First-principles data

compound, space group, case, functional, surface energy [J/m2]
O9 Ti3 Y2, "Pnma, no. 62", (301) facet, r2SCAN meta-GGA, 1.3
Si2 Ti3, "P4/mbm, no. 127", (201) facet, r2SCAN meta-GGA, 2.2
LaPm2Si4, Immm, (112) surface, r2SCAN meta-GGA, 1.0
C16 La1 Ta8 Ti7, "P-1, no. 2", (301) facet, DFT (PBEsol), 1.4